Task: estimate the GGA-PBEsol result for V2C [Fd-3m].
Answer: formation energy -0.4 eV atom⁻¹
In experiments on V2C (phase not stated), the formation enthalpy is -147.5 kJ/mol (298 K).

Task: estimate the GGA-PBE result for Ga2AlAs3 [P3m1] (on the lattice of In2AlAs3) (remark: doubtful).
Answer: second-order elastic constant C44 27.96 GPa, Hill-averaged Poisson ratio 0.116, longitudinal wave velocity of the polycrystalline aggregate 4.212 km s⁻¹, polycrystalline transverse sound velocity 2.777 km s⁻¹ and Debye temperature from elastic constants 300.0 K